compound; space group; functional; remark; E_form [eV/atom]
Ag1 Cu1 Hg1 Sn1 Te4; #82; rMS-RPBEl; doubtful: it includes the strain energy of another functional's geometry; -0.16